DFT results

| formula | case | method | remark | Bader charge of Ru (ground state) [e] | Bader charge of Ru (with the core hole, counting its charge) [e] |
|---|---|---|---|---|---|
| bare Ru(0001) | surface Ru atom (bonded to 9 Ru, and to C of the adsorbate; 0.1 Å above the adsorbate-free surface's top heavy atom; one of 2 alike) beside intact adsorbed RuCpEt(CO)2, coverage 0.99 per nm² | r2SCAN on r2SCAN+rVV10 geometries | at best metastable, as a reacted form is lower | 0.06 | -0.24 |